formula & symmetry & method & limiting solar efficiency of a film 100 nm thick [%] \\
\hline
Na$_{2}$AuAs & Cmcm & r2SCAN with independent particles and HSE06's gap & 20.1 \\